First-principles data

The (001) surface of Au2Al (#62) (8.9 Å thin film) was studied in r2SCAN+SOC (remark: doubtful: it includes the strain energy of another functional's geometry), where its surface energy γ equals 1.1 J m-2.

The (11-20) surface of InGa2BAs4 (#160) (5.9 Å thin film) was studied in r2SCAN+D3(BJ) (remark: doubtful: it includes the strain energy of another functional's geometry), where its surface energy γ equals 0.6 J m-2.

Within r2SCAN meta-GGA, the (101) surface of Ti4NiBi2 (#140) (10.8 Å thin film) is found to have a surface energy γ of 1.4 J m-2.

The (101) surface of MgPd5Ag4 (#123) (12.3 Å thin film) was studied in HSE06 hybrid DFT (remark: doubtful: it includes the strain energy of another functional's geometry), where its surface energy γ equals 1.3 J m-2.

The (100) surface of PdCu3 (#139) (5.5 Å thin film) was studied in DFT (PBEsol), where its surface energy γ equals 1.9 J m-2.

Within r2SCAN meta-GGA, the (110) surface of Fe4CoAl (#123) (7.9 Å thin film) is found to have a surface energy γ of 2.2 J m-2.

The (110) surface of MgYAu2 (#123) (7.2 Å thin film) was studied in MS0, where its surface energy γ equals 0.9 J m-2.

Within vdW-DF-cx, the (010) surface of Ba3Pd2Ga2 (#71) (9.8 Å thin film) (remark: doubtful: it includes the strain energy of another functional's geometry) is found to have a surface energy γ of 0.9 J m-2.

The (010) surface of Ti3Ir (#71) (4.4 Å thin film) was studied in r2SCAN meta-GGA, where its surface energy γ equals 2.1 J m-2.

The (10-10) surface of Zr3In (#194) (10.8 Å thin film) was studied in HSEsol (remark: doubtful: it includes the strain energy of another functional's geometry), where its surface energy γ equals 1.9 J m-2.

The (100) surface of MoRu4Al3 (#139) (8.5 Å thin film) was studied in HISS (remark: doubtful: it includes the strain energy of another functional's geometry), where its surface energy γ equals 3.0 J m-2.

The (010) surface of Pb3SnSe2Te2 (#8) (4.4 Å thin film) was studied in DFT (PBEsol), where its surface energy γ equals 0.3 J m-2.

Within PET-OMat-S+D3(BJ) (machine-learned potential), the (100) surface of KAg2PSe4 (#121) (3.4 Å thin film) is found to have a surface energy γ of 0.3 J m-2.

Within r2SCAN meta-GGA, the (0001) surface of Pd3Ni (#194) (6.6 Å thin film) is found to have a surface energy γ of 1.5 J m-2.

Within EAM (force field), the (100) surface of NiAgCu5 (#107) (3.9 Å thin film) is found to have a surface energy γ of 1.6 J m-2.

Within HSE12, the (100) surface of BaPdP (#109) (8.7 Å thin film) (remark: doubtful: it includes the strain energy of another functional's geometry) is found to have a surface energy γ of 0.7 J m-2.